Calculated properties

## WPt3Cu2 in P4/mmm
PET-OMAD-S (machine-learned potential) results
lowest optical-branch frequency at the BZ center (negative for an imaginary mode): 61.45 cm-1

## Mn4Pd3Pt in P4/mmm
DFT-HSE06 results
remark: not the ground state; doubtful
electron spin polarization in an energy window around EF: -2.95 %

## NaIrS2 in P63/mmc
v2-sregTM results
direction-averaged hole mass mh (harmonic mean): 1.108 m₀

## Sc2NbZn in P4/mmm
DFT-r2SCAN results
remark: without LO-TO splitting
top zone-centre optical mode: 224 cm-1